formula; space group; case; method; result
rhombohedral Mg1 N2 V1 (10-10) surface; R-3m, rhombohedral; 4.2 Å thin film; r2SCAN meta-GGA; net spin moment 0.1 μB/atom
H1 Nb1 S2; -; phosphorus substitutional on sulfur in a sheet, on 1 of 18 sublattice sites; r2SCAN meta-GGA; "net μ_spin per cell 1 μB; maximum site-projected spin moment 0.292 μB"
monoclinic Cl2 Co1 S2 (001) surface; C2/m, monoclinic; 20.9 Å thin film; DFT (PBEsol); γ_surf 0.4 J/m^2
monoclinic Hf1 O1 Zr1; P2_1/c, monoclinic; -; r2SCAN+SOC; mean density of states in a window of roughly ±0.4 eV centred on EF 0.358 states/eV per atom